We ran r2SCAN+rVV10 shifted to the HSE06 gap on NaBaLaCl6 (P-31c, trigonal) and found that its refractive index extrapolated to infinite wavelength is 1.64, its high-frequency dielectric constant ε∞ is 2.68, its real part of the complex refractive index at 589 nm is 1.66, its long-wavelength Δn is 0.013, its optical anisotropy Δn (589 nm) is 0.014 and its constringence is 46.
When ZnBe2S3 (Fdd2, orthorhombic) is calculated with r2SCAN shifted to the HSE06 gap, the refractive index extrapolated to infinite wavelength is 2.26, the high-frequency dielectric constant ε∞ is 5.10, the real part of the complex refractive index at 589 nm is 2.32, the long-wavelength Δn is 0.012, the optical anisotropy Δn (589 nm) is 0.014 and the constringence is 28.
We ran r2SCAN+rVV10 shifted to the HSE06 gap on C14H8Br2F2O2 (P2_1/c, monoclinic) and found that its refractive index extrapolated to infinite wavelength is 1.78, its high-frequency dielectric constant ε∞ is 3.19, its real part of the complex refractive index at 589 nm is 1.83, its long-wavelength Δn is 0.294, its optical anisotropy Δn (589 nm) is 0.324 and its constringence is 26.
We ran r2SCAN shifted to the HSE06 gap on KP3O8 (P-3) and found that its refractive index extrapolated to infinite wavelength is 1.59, its high-frequency dielectric constant ε∞ is 2.52, its real part of the complex refractive index at 589 nm is 1.60, its long-wavelength Δn is 0.023, its optical anisotropy Δn (589 nm) is 0.025 and its constringence is 86.